First-principles data

Compound; Case; Method; Remark; Ionization energy [eV]
HfZrO3Te; sheet; HSE06@PBE; doubtful; 5.1
BaSb2Te4; 2D slab; HSE06; -; 5.6
LiInCl4; 2D slab; r²SCAN; -; 8.4
HAlO2; 2D slab, +2.4% in-plane uniaxial strain perpendicular to the shortest lattice vector; revPBE; -; 5.9